We ran r2SCAN+rVV10 on the (11̄0) facet of C₈H₁₁NO₇ (space group P1̄) (terminated by HO over O) and found that its out-of-plane displacement of outer hydrogen atoms (positive away from the slab centre) is -0.12 Å and its out-of-plane displacement of outer oxygen atoms (positive away from the slab centre) is -0.07 Å.

We ran DFT (r2SCAN) on the (110) surface of FeN (space group F-43m) (ending in FeN over FeN) and found that its out-of-plane displacement of outer iron atoms (positive away from the slab centre) is -0.17 Å and its out-of-plane displacement of outer nitrogen atoms (positive away from the slab centre) is -0.04 Å.

We ran DFT (r2SCAN) on the (001) surface of Ca5Ga3 (space group I4/mcm) (ending in half a plane of Ga over 2 Ca) and found that its out-of-plane displacement of outer gallium atoms (positive away from the slab centre) is -0.92 Å.

When the (001) facet of wolframite-type MoMnO₄ (terminated by O over O) is calculated with r2SCAN+U, the out-of-plane displacement of outer oxygen atoms (positive away from the slab centre) is -0.22 Å.

We ran r2SCAN+rVV10 on the (100) facet of Pd₂Sr₃Sb₄ (space group C2/m) (terminated by a half-occupied layer of Sr over Sb) and found that its out-of-plane displacement of outer strontium atoms (positive away from the slab centre) is -0.15 Å.

When the (101) facet of Fe₂ErSi₂ (space group I4/mmm) (terminated by a half-occupied layer of Er over Fe) is calculated with DFT (r2SCAN), the out-of-plane displacement of outer erbium atoms (positive away from the slab centre) is -0.28 Å.

When the (103) facet of ZrTbSb (space group I4/mmm) (terminated by a half-occupied layer of Zr over Sb) is calculated with r2SCAN+rVV10, the out-of-plane displacement of outer zirconium atoms (positive away from the slab centre) is -0.24 Å.

We ran r2SCAN+rVV10 on the (100) facet of AlScSr₂Se₅ (space group Cmc2₁) (terminated by AlScSr2Se5 over AlScSr2Se5) and found that its out-of-plane displacement of outer scandium atoms (positive away from the slab centre) is -0.52 Å, its out-of-plane displacement of outer strontium atoms (positive away from the slab centre) is -0.18 Å and its out-of-plane displacement of outer aluminum atoms (positive away from the slab centre) is -0.38 Å.

When the (101) surface of Ti4NiIr3 (space group I4/mmm) (ending in half a plane of Ni over Ti) is calculated with DFT (r2SCAN), the out-of-plane displacement of outer nickel atoms (positive away from the slab centre) is -0.48 Å.

We ran DFT (r2SCAN) on the (010) facet of Cd₃Er (space group Cmcm) (terminated by 2 Cd over Er) and found that its out-of-plane displacement of outer cadmium atoms (positive away from the slab centre) is -0.09 Å.

When the (100) surface of SrIrP (space group P213) (ending in P over Sr) is calculated with DFT (r2SCAN), the out-of-plane displacement of outer phosphorus atoms (positive away from the slab centre) is -0.08 Å.

When the (101̄0) facet of CuDyGe (space group P6₃mc) (terminated by CuGe over 2 Dy) is calculated with DFT (r2SCAN), the out-of-plane displacement of outer copper atoms (positive away from the slab centre) is -0.14 Å and the out-of-plane displacement of outer germanium atoms (positive away from the slab centre) is -0.06 Å.